Calculated properties

At the hybrid DFT (HSE06) level, Cu_{i} in quartz-type germania (remark: a lower state may be missing; a less sure level; may be too deep; less sure for a partly filled d or f shell; the host's gap may be too narrow; this method missed its lab check) shows a donor ionization energy (+1/0) of 0.04 eV. At the LAK on r²SCAN geometries level, Si3Ge in the P-4m2 structure with 0.521% substitution of Si by B (1.9×10²⁰ cm⁻³) (ordered alloy, periodic array of neutral dopants, site beside 4 Si, at the undoped r2SCAN lattice, site symmetry -42m, no spin-orbit coupling) (remark: not checked against measurements; another form is close in energy, and other methods may prefer it) shows a VBM shift upon doping, with host-core alignment of 0.029 eV, a spectral weight retained by the valence band edge of 98 %, a VBM weight on B of 0.8 %, a dopant-induced CB edge shift (host-core reference) of 0.010 eV, a Bloch spectral weight of the CB edge of 100 % and a B character at the bottom of the conduction band of 0.0 %.